Computed values

We ran DFT-HSE06 on the (1 1 0) surface plane of PtMoHf₂Si₂ (#31) (9.7 Å thick layer) (remark: doubtful: it includes the strain energy of another functional's geometry) and found that its surface energy is 2.42 J m⁻². We ran DFT-PBEsol on the (1 0 1) surface plane of ZnPt₅Rh₄ (#123) (10.8 Å thick layer) and found that its surface energy is 2.36 J m⁻². We ran HISS on the (0 1 0) surface plane of Bi₂AgSe₃Cl (#11) (10.2 Å thick layer) (remark: doubtful: it includes the strain energy of another functional's geometry) and found that its surface energy is 0.38 J m⁻². We ran DFT-PBEsol on the (1 1 1) surface plane of ordered Mg₂Si₀.₂₅Sn₀.₇₅ (#221) (7.7 Å thick layer) and found that its surface energy is 0.54 J m⁻².